DFT results

* cubic Sn2K2O3, under biaxial strain of +1.6% in the (111) plane: PET-MAD-S 1.6 (machine-learned potential) total energy per atom referenced to zero strain 1.915 meV/atom, avg. in-plane stress (+ = tension) 0.878 GPa
* monoclinic SnGe3Si2N8 (Pm), under biaxial strain of +0.5% in the (001) plane: GGA-PBE total energy per atom referenced to zero strain 0.362 meV/atom, avg. in-plane stress (+ = tension) 1.375 GPa
* hexagonal Co10TiCa (P6/mmm), under biaxial strain of -1.5% in the (0001) plane: PET-OMat-S (machine-learned potential) total energy per atom referenced to zero strain 4.631 meV/atom, avg. in-plane stress (+ = tension) -3.892 GPa
* CsCl-type rubidium chloride, under biaxial strain of -1% in the (110) plane: GGA-PBEsol total energy per atom referenced to zero strain 0.872 meV/atom, avg. in-plane stress (+ = tension) -0.416 GPa
* ZrTiO4 (P2/c), +2.4% biaxial strain in the (001) plane: PET-OMat-S (machine-learned potential) total energy per atom referenced to zero strain 11.41 meV/atom, avg. in-plane stress (+ = tension) 5.830 GPa
* orthorhombic NiPtSi2 (Pmc2_1), (001) plane strained biaxially by -2.25%, remaining dimensions unchanged: PET-OMat-S (machine-learned potential) total energy per atom referenced to zero strain 17.13 meV/atom, avg. in-plane stress (+ = tension) -9.474 GPa
* monoclinic Al3CuAg (P2/m), -0.5% uniaxial deformation along [100]: PET-OMat-S (machine-learned potential) total energy per atom referenced to zero strain 0.165 meV/atom, axial stress under uniaxial loading (tensile positive) -0.538 GPa
* KLi6BiO6 (R-3m), +1.5% uniaxial strain along [1-100], other dimensions held: GGA-PBE total energy per atom referenced to zero strain 0.795 meV/atom, axial stress under uniaxial loading (tensile positive) 2.009 GPa
* monoclinic ZnCdO2 (Cm), under biaxial strain of -1.5% in the (001) plane: GGA-PBE total energy per atom referenced to zero strain 2.570 meV/atom, avg. in-plane stress (+ = tension) -1.819 GPa
* rhombohedral Rh3Te8 (R-3), -2.25% [1-100] uniaxial strain, lateral dimensions fixed: GGA-PBEsol (remark: doubtful) total energy per atom referenced to zero strain 5.483 meV/atom
* monoclinic SiGe (Pm), -2% uniaxial deformation along [001]: MACE-MPA-0 (machine-learned potential) total energy per atom referenced to zero strain 3.241 meV/atom, axial stress under uniaxial loading (tensile positive) -2.378 GPa
* WMo7Ir5Pt3 (Pm), +1% uniaxial strain along [001]: MACE-MPA-0 (machine-learned potential) total energy per atom referenced to zero strain 1.699 meV/atom, axial stress under uniaxial loading (tensile positive) 3.603 GPa